Calculated properties

At the LAK on r²SCAN geometries level, an In atom (neighbours O at 2.08, 2.09, 2.11, 2.12 and 2.30 Å; nearest metal Zn at 3.08 Å; 4.62 Å from the defect) at an O vacancy holding one H (charge 0; as H on metal; the missing O was bonded to 1 In, 1 Ga and 1 Zn; nearest metals Ga at 1.7 Å, Zn at 2.2 Å, In at 2.3 Å, Ga at 2.8 Å and Ga at 3.3 Å) in InGaZnO<sub>4</sub> in a low-density amorphous state at 5.53 g/cm³ (remark: not checked against measurements; a learned potential made the glass; it may ionize in a larger cell; the isotropic part lacks core polarization; this form is never the stable one in HSE06) shows an isotropic hyperfine constant A<sub>iso</sub> of ¹¹⁵In of 144 MHz, a ¹¹⁵In HFCC (smallest-magnitude principal component) of 143 MHz, a second-strongest principal hyperfine coupling to the indium-115 nucleus of 143 MHz and a ¹¹⁵In A-tensor principal value (largest by absolute value) of 145 MHz.